DFT results

Q: What does r²SCAN give for ordered In₀.₂₅Al₀.₇₅P₀.₇₅As₀.₂₅ (Amm2, #38) (at p = 2 GPa) (remark: without LO-TO splitting)?
A: The highest zone-center phonon is 431 cm-1.

Q: What does PBEsol+D3(BJ) give for Mg5Se3Te2 (Imm2)?
A: The volume is 28.5 Å³/atom.